{"formula": "orthorhombic InAgS2", "sg": "Pna21", "case": "(010) surface", "xc": "r2SCAN", "ionization energy [eV]": 6.03}
{"formula": "tetragonal AlCu3Se4", "sg": "I-42m", "xc": "r2SCAN+rVV10", "density [g/cm³]": 5.35, "energy above competing phases [meV/atom]": 3, "cohesive energy [eV/atom]": 3.83, "states at Fermi level [per eV per atom]": 0.74}
{"formula": "Ba3CaNb2O9", "sg": "P-3m1", "case": "neutral O vacancy", "xc": "r2SCAN", "change of the net moment by a vacancy [μB]": 0.00}
{"formula": "cubic CoTcTi2", "sg": "Fm-3m", "case": "(210) surface", "xc": "r2SCAN", "work function [eV]": 3.96}
{"formula": "normal spinel Al2MgO4", "case": "(100) surface", "xc": "band alignment in G0W0 (on r2SCAN's bands)", "ionisation energy by G0W0 [eV]": 8.62, "electron affinity by G0W0 [eV]": -0.18}
{"formula": "Sr3Pd7B2", "sg": "R-3m", "case": "(0001) surface", "xc": "r2SCAN", "remark": "on (0001), S nearest to Pd and Sr, H to Pd", "barrier to splitting adsorbed H2S in r2SCAN [eV]": 0.12, "transition-state energy for splitting H2S in r2SCAN [eV]": -0.572}
{"formula": "B2 RhFe", "sg": "Pm-3m", "xc": "r2SCAN", "bulk modulus [GPa]": 216}
{"formula": "cubic GaMnNi2", "sg": "Fm-3m", "xc": "r2SCAN, from the Fermi surface", "mean plasma frequency [eV]": 6.73}
{"formula": "tetragonal Ba2TeF2", "sg": "I4/mmm", "xc": "r2SCAN+rVV10", "volume [Å³ per atom]": 26.4}
{"formula": "rhombohedral ordered Mg0.5Cd0.5O", "sg": "R-3m", "xc": "a search for surface states (r2SCAN)", "computed reach of empty surface states into the gap [eV]": 0.06, "computed reach of filled surface states into the gap [eV]": 0.03, "computed part of the gap that surface states fill [eV]": 0.10}
{"formula": "tetragonal AlCd2AgTe4", "sg": "I-42m", "case": "substitutional Fe impurity at the Al site (Fe_Al)", "xc": "the study of a defect (r2SCAN+rVV10, against HSE06's band edges)", "defect's formation energy in mid-gap, under the growth that favours it [eV]": 0.48}
{"formula": "Sr23Hf4OsO32", "sg": "Cmmm", "xc": "r2SCAN", "magnetic moment [μB per atom]": 0.07}
{"formula": "tetragonal V2Ti", "sg": "I4/mmm", "xc": "PBEsol", "volume [Å³ per atom]": 14.2}
{"formula": "chalcopyrite CuBSe2", "xc": "r2SCAN", "share of the equilibrium shape on {001} [%]": 0.0}
{"formula": "tetragonal ordered Hf0.25Zr0.75O2", "sg": "I-42m", "case": "F at an interstitial site (F_i)", "xc": "r2SCAN, against HSE06's band edges", "defect's donor level, below the conduction-band bottom [eV]": 3.93, "defect's acceptor level, above the valence-band top [eV]": 1.90, "defect's deepest level, from the nearer band edge [eV]": 1.90}
{"formula": "orthorhombic Sn2Hf5", "sg": "Cmcm", "xc": "r2SCAN", "volume [Å³ per atom]": 22.4}
{"formula": "Cd2SnSiP4", "sg": "I-4", "case": "(100) surface", "xc": "r2SCAN", "surface energy [J/m²]": 0.90}
{"formula": "tetragonal NH4GaF4", "sg": "I4/mcm", "xc": "DD-r2SCANH with spin-orbit coupling", "computed band gap [eV]": 11.36}
{"formula": "orthorhombic Nb2BaO6", "sg": "Pbam", "xc": "HSE06", "formation energy [eV per atom]": -2.96}
{"formula": "orthorhombic GaInTe", "sg": "Cmcm", "xc": "r2SCAN+rVV10", "computed band gap [eV]": 0.00}
{"formula": "tetragonal InCuI4", "sg": "I-4", "xc": "r2SCAN+rVV10", "volume [Å³ per atom]": 37.5}
{"formula": "tetragonal AlAsO4", "sg": "I-4", "case": "substitutional Be impurity at the Al site (Be_Al)", "xc": "r2SCAN+rVV10, against HSE06's band edges", "defect's deepest level, from the nearer band edge [eV]": 2.93, "dopant acceptor level above the valence-band top [eV]": 2.93}
{"formula": "monoclinic Ga11VNb18", "sg": "C2", "xc": "r2SCAN", "shear modulus [GPa]": 98, "Young's modulus [GPa]": 248}
{"formula": "cubic antiperovskite Ba3SbN", "sg": "Pm-3m", "xc": "HSE06", "computed least direct gap [eV]": 0.53, "computed band gap with spin-orbit coupling [eV]": 0.50}